amorphous oxide of In and Ga in the atomic ratio 1:5, Ga atom (neighbours O at 1.84, 1.84 and 1.86 Å; H at 1.67 and 1.93 Å; nearest metal In at 2.91 Å; 1.61 Å from the defect) at an O vacancy holding two H (charge 0; as two H on metals; the missing O was bonded to 1 In and 2 Ga; nearest metals Ga at 1.6 Å, Ga at 2.1 Å, In at 2.4 Å, Ga at 3.2 Å and Ga at 3.6 Å); r2SCAN ΔSCF (remark: not checked against measurements; a learned potential made the glass); core-level Ga 2p binding-energy shift (relative to its element's mean in the defect-free film) -0.45 eV
reaction Co(tmeda)Cl2(g) + SiH4(g) → Co(s) + CH3N(CH3)CHCHN(CH3)CH3(g) + SiCl2(g) + 3 H2(g), tmeda: tetramethylethylenediamine; RPBE//rev-vdW-DF2 (remark: this method missed its lab check, putting depositions too far uphill); electronic reaction energy 1.30 eV; reaction free energy with each gas at 1 bar (200 °C) -1.05 eV; reaction free energy with each gas at 1 bar (300 °C) -1.46 eV; reaction free energy with each gas at 1 bar (400 °C) -1.87 eV
Q³ α-cristobalite SiO2(101) surface (4.9 SiOH nm⁻²), band of the Si-O stretch of OH bonded to Hf and Si (one mode per cell) at the reacting site before the step O-HfCl3* + iPrOH → O-HfCl2(OiPr)* + HCl (earlier: HfCl4 binds at O-H and loses Cl as HCl), supercell cross-section 1.6 nm²; GGA-PBEsol (remark: such values missed their lab check in r2SCAN+rVV10; less sure, as it couples to atoms that were held); harmonic wavenumber 809 cm-1
reaction Cu(hfac)2(g) + 7/3 Al(CH3)3(g) → CuAl2(s) + 1/3 Al(hfac)(CH3)2(g) + CF2CCHCCF(g) + 19/3 CH3F(g) + 10/3 CO(g) + 2/3 HF(g), hfac: hexafluoroacetylacetonate; rev-vdW-DF2 (remark: this method missed its lab check, putting depositions too far uphill); electronic reaction energy 6.18 eV; reaction free energy with each gas at 1 bar (200 °C) -0.06 eV; reaction free energy with each gas at 1 bar (300 °C) -1.30 eV; reaction free energy with each gas at 1 bar (400 °C) -2.52 eV
elementary step cyclo[C(CH3)(SiH2)CHCHCHCH]* → cyclo[C(CH3)(SiH)CHCHCHCH]* + H* on ZrSi2(021) with Si termination (lattice setting c < a < b); rev-vdW-DF2 (remark: this method missed its lab check; the barrier may be too low, as DFT didn't follow the whole path); activation barrier from the adsorbed reactant 0.54 eV
hydrogen-passivated Ge(100)-2×1 surface with one hydrogen atom on each dimer atom, etch step (*Ge)2(*GeH)Ge(OCH3) + H2O(g) → (*Ge)2Ge(OCH3)(OH) + *GeH2 (H2O breaking the Ge-Ge dimer bond), supercell cross-section 1.28 nm²; RPBE//r2SCAN+rVV10 (remark: r2SCAN+rVV10 missed its lab check on barriers); activation barrier (from the adsorbed state) 1.35 eV; transition-state energy (relative to the separated reactants) 1.28 eV; reverse barrier 0.85 eV
clean Mo(110), band of the Si-H stretch of SiH bonded to three Mo (one mode per cell) at the reacting site before the step Cl* + SiH3* → SiH3Cl (earlier: SiH3Cl dissociates at its bond to Cl), supercell cross-section 1.1 nm²; GGA-PBEsol (remark: not checked against measurements); infrared intensity (per cell, field normal to the surface) 27 km/mol
SiH4(ads) → SiH3(ads) + H(ads) on iPr-dad-precovered (0.6 nm⁻²) Ni/Si-terminated NiSi(111), 1.54 nm² cell, iPr-dad: 1,4-diisopropyl-1,4-diazabutadiene; RPBE//rev-vdW-DF2 (remark: the reactant is unbound in this method, so this means little); activation barrier from the adsorbed reactant 0.31 eV
hafnia (Pca21, no. 29), polar o-phase (b < c < a setting), (110)[001] shear, remaining stresses relaxed; RPBE (remark: not checked against measurements; the functionals may not fail in the same way; the crystal gives way abruptly); engineering shear strain at the peak stress 4.4 %
the gas-phase dissociative electron attachment e⁻ + Hf(OMe)4(PMe3) → Hf(OMe)4⁻ + PMe3; ωB97M-V//ωB97X-D3(BJ) (remark: not checked against measurements); thermochemical threshold energy at 0 K 1.26 eV
diamond cubic Si (Fd-3m), Ag on Si's site next to interstitial H, in its lowest form at each charge; HSE (remark: the spin is unsure); transition level above the valence band top at a hydrostatic volume change of -1.5% (+1/0) 0.269 eV; transition level above the valence band top at a hydrostatic volume change of +1.5% (+1/0) 0.184 eV; transition level above the valence band top at -1% strain under uniaxial stress along [110] in the most favourable orientation (+1/0) 0.236 eV; transition level above the valence band top at +1% strain under uniaxial stress along [110] in the most favourable orientation (+1/0) 0.237 eV
cyclo[CCCH2CH2CCHCH2CH2] adsorbed on Ir(100); RPBE//rev-vdW-DF2 (remark: the same calculation in rev-vdW-DF2 missed its lab check); formation energy (against CH4(g) and H2(g)) 8.83 eV
gas-phase abstraction Ir(EtCp)(CO)2 + NH2 → Ir(cyclo[C(CHCH3)CHCHCHCH])(CO)2 + NH3; ωB97X-D3(BJ); Hirshfeld charge on the Ir in the first product 0.05 e; N-H distance (new bond in the second product) 1.01 Å; N-H Mayer bond order (new bond in the second product) 1.00; Hirshfeld charge on the N in the second product -0.33 e
Ge-N cleavage by F⁻(aq) in GeF3-NHGe(OH)3 (oxidized Ge nitride surface, cluster model), microsolvated by 3 extra waters, 1 mol/L etchant, associative route; PBE0-D3(BJ)/SMD//B3LYP-D4 (remark: this method missed its lab check); Gibbs energy of the fourth transition state relative to the separated reactants (Ge-N breaks, 25 °C) -40.4 kJ/mol; Gibbs energy of the product complex relative to the separated reactants (25 °C) -73.8 kJ/mol
monoclinic (P21/c) ZrO2 with Ta on 6.25% of cation sites and N on 3.12% of anion sites, cell and ions relaxed to zero stress, single Zr30Ta2O62N2 SQS cell; GGA-PBEsol (remark: not checked against measurements); energy relative to the polar Pca21 phase -59.2 meV per formula unit
interstitial indium near the interface between amorphous HfO2 and the underlying amorphous InGaZn4O7, 2.7 Å into the amorphous HfO2 from interface 1, bonded to 5 O at charge +3, bonded to 2 Hf + 3 O at charge +1; r²SCAN (remark: one site in one model; not converged with the cell's size; the same calculation in HSE06 missed its lab check); effective correlation energy U (charge +2) -1.85 eV
InAlP2 (P-4m2) with S replacing 6.25% of the P atoms, i.e. 1.4×10²¹ S atoms per cm³, ordered-alloy model without spin-orbit coupling, periodic arrangement of neutral dopant atoms, undoped bulk r2SCAN cell dimensions; TASK on r2SCAN geometries (remark: not checked against measurements); band velocity relative to the undoped band's (corrected for the array's band folding, at the Fermi surface) 0.98; spectral weight kept by the unfolded band (at the Fermi surface) 91 %; share of the band on S (at the Fermi surface) 4.4 %; share of the band on the replaced atom before doping (at the Fermi surface) 2.4 %
ordered Hf0.5Zr0.5O2 (P-1, no. 2), substitutional platinum on the hafnium site, ordered alloy; HSE; distance from the Pt atom to its nearest neighbour, O (charge -2) 1.96 Å; displacement of the Pt atom from the lattice site (charge -2) 0.85 Å; distance from the Pt atom to its nearest neighbour, O (charge -4) 1.91 Å; displacement of the Pt atom from the lattice site (charge -4) 1.41 Å
TiSi (Pnma), Ni on Si's site; optB86b-vdW on r2SCAN geometries (remark: not checked against measurements); solution energy (against bulk Ni and bulk Si) 0.82 eV
melt-quenched amorphous InGaZnO4 (quench rate 3 K/ps), O atom (neighbours Ga at 1.92 Å (which has 5 O), Zn at 1.97 Å (3 O), In at 2.30 Å (5 O), In at 2.37 Å (6 O); 3.67 Å from the defect) at an O vacancy (charge +2; the missing O was bonded to 1 In, 1 Ga and 1 Zn; nearest metals Zn at 2.3 Å, Zn at 2.8 Å, Ga at 3.0 Å, Ga at 3.0 Å and In at 3.2 Å); r2SCAN with half a core hole (remark: such values missed their lab check; a learned potential made the glass); shift of the onset of the O K-edge absorption (relative to the same atom without the defect) 0.00 eV; shift of the centroid of the O K-edge absorption (relative to the same atom without the defect) -0.14 eV
formation of CHOH* and O* from HCOOH* on the Rh(211) slab with EtCp preadsorbed at a surface density of 1.7 nm⁻², cell cross-section 1.78 nm^2; optB88-vdW//rev-vdW-DF2 (remark: not checked against measurements); reaction energy (each species adsorbed separately) -0.34 eV
tungsten (Pm-3n, no. 223), bromine interstitial migration, P_HBr = P_H2 = 1 bar, hypothetical dilute solution with compound formation suppressed; r2SCAN + harmonic transition-state theory (remark: not checked against measurements; the small cell strains the saddle, raising its energy); log10 of the permeability in atoms/(m s) (100 °C) -125.6; log10 of the permeability in atoms/(m s) (400 °C) -62.2; log10 of the permeability in atoms/(m s) (800 °C) -32.6
wurtzite aluminum nitride, beryllium-vacancy pair (Be_{Al}–V_{N}), spin state with total moment 0 μB for defect charge +2 and 1 μB for defect charge +1; r²SCAN (remark: such values missed their lab check); emission width at 0 K (electron capture at charge +2) 0.54 eV
C2H5-precovered Ru(0001) (5.9 C2H5 per nm²) with adsorbed OOH, cell cross-section 1.02 nm^2; RPBE//rev-vdW-DF2 (remark: the same calculation in rev-vdW-DF2 missed its lab check on clean surfaces; an adsorbed state may be short-lived; a bond is so stretched that an adsorbate may be little more than its pieces; includes a transfer of charge that depends on the cell, and is probably overstated); change in adsorption energy from the clean surface (positive if weaker) 0.97 eV